{"compound": "Cu2CrSiSe4", "space_group": "Pmn21", "method": "DFT-r2SCAN", "calculated E_g [eV]": 0.00}
{"compound": "Cu₅AuPt₄", "space_group": "P4/mmm", "method": "MN12-SX", "calculated E_g [eV]": 0.00}
{"compound": "C₆H₉NO₄S", "space_group": "P2₁/c", "system": "at 2 GPa", "method": "evGW0@r2SCAN", "calculated E_g [eV]": 6.27}
{"compound": "SnCdAsSb", "space_group": "Cc", "system": "+2% uniaxial strain along [001]", "method": "mBJ", "remark": "doubtful: the gap is so narrow that the bands may be crossed or inverted", "calculated E_g [eV]": 0.12}
{"compound": "Sn₄CoPd₂", "space_group": "C2/m", "system": "-1.5% biaxial strain in the (001) plane", "method": "DFT-r2SCAN", "calculated E_g [eV]": 0.00}
{"compound": "Ti3Ir2PdGaAl2", "space_group": "Amm2", "method": "DFT (LDA)", "calculated E_g [eV]": 0.00}
{"compound": "monoclinic indium orthoniobate", "method": "DD-RSH-CAM", "calculated E_g [eV]": 5.83}
{"compound": "WBi2", "space_group": "I4/mcm", "method": "DFT-PBEsol", "calculated E_g [eV]": 0.00}
{"compound": "Fe₂Zr₂GeSb", "space_group": "I4̄2d", "method": "DFT-r2SCAN", "calculated E_g [eV]": 0.00}
{"compound": "TaTiPt2", "space_group": "P4/mmm", "system": "on the lattice of TaTiRu2", "method": "PBEsol+DMFT", "calculated E_g [eV]": 0.00}
{"compound": "Cu₃Ti₂", "space_group": "I4/mmm", "system": "+1% biaxial strain in the (001) plane", "method": "DFT-HSE06", "calculated E_g [eV]": 0.00}
{"compound": "Mo₃Nb", "space_group": "Immm", "method": "BEEF-vdW", "calculated E_g [eV]": 0.00}
{"compound": "SnNi₂La₂SiAs₂", "space_group": "P4mm", "system": "-1% biaxial strain in the (001) plane", "method": "HISS+SOC", "calculated E_g [eV]": 0.00}
{"compound": "M-diniobium pentoxide", "space_group": "I4/mmm", "method": "DFT-HSE06", "calculated E_g [eV]": 3.04, "expt.": "Nb2O5 (phase not stated): band gap 3.4 eV (approximate)"}
{"compound": "AlIn₃As₄", "space_group": "Cm", "method": "HSE06@PBE", "calculated E_g [eV]": 0.76}
{"compound": "Zr2S3Se", "system": "sheet", "method": "r2SCAN-L", "calculated E_g [eV]": 1.09}
{"compound": "KGeVCl₆", "space_group": "C2", "system": "spins up-up-down-down", "method": "DFT-r2SCAN", "calculated E_g [eV]": 0.22}
{"compound": "Bi₃RhMn", "space_group": "Cmmm", "method": "TM", "calculated E_g [eV]": 0.00}
{"compound": "RhPS", "space_group": "Pmn2₁", "method": "sX-LDA", "calculated E_g [eV]": 0.93}
{"compound": "CSe2", "space_group": "Pnma", "method": "r2SCAN+D4+SOC", "calculated E_g [eV]": 2.63}
{"compound": "Cu₄Pt₃", "space_group": "R3m", "system": "+2% biaxial strain in the (0001) plane", "method": "DFT-HSE06", "calculated E_g [eV]": 0.00}
{"compound": "Ga₅In₃P₅As₃", "space_group": "Pmm2", "method": "DFT-HSE06", "calculated E_g [eV]": 1.40}
{"compound": "WHfO₄", "space_group": "I4₁md", "method": "vdW-DF-cx", "calculated E_g [eV]": 0.00}
{"compound": "In₄Ag₃LiBa₂", "space_group": "P4̄m2", "method": "MS-PBEl", "calculated E_g [eV]": 0.00}
{"compound": "MgPb₃Se₄", "space_group": "R3̄m", "system": "+1.5% uniaxial strain along [1-100], other dimensions held", "method": "DFT-HSE06", "calculated E_g [eV]": 0.83}
{"compound": "C6H4S4", "space_group": "P-1", "system": "at 0.5 GPa", "method": "rVV10", "calculated E_g [eV]": 1.50}
{"compound": "TiPt2Se3Te3", "space_group": "P31m", "system": "-1.2% biaxial strain in the (0001) plane", "method": "HSE06+D3(BJ)", "calculated E_g [eV]": 0.67}
{"compound": "WCo2Pt", "space_group": "P4/mmm", "method": "DFT-PBEsol", "calculated E_g [eV]": 0.00}
{"compound": "Ti₂VSi₃C₆", "space_group": "P3m1", "system": "at 2 GPa", "method": "DFT-r2SCAN", "calculated E_g [eV]": 0.00}
{"compound": "Ga₂Au₂Ni₃", "space_group": "R3̄m", "method": "DFT-HSE06", "calculated E_g [eV]": 0.00}
{"compound": "MoHgF₆", "space_group": "R3̄", "method": "DFT-r2SCAN", "calculated E_g [eV]": 0.75}
{"compound": "C₁₀H₁₆N₂O₈Pd", "space_group": "P1", "system": "at 0.5 GPa", "method": "DFT-HSE06", "calculated E_g [eV]": 4.36}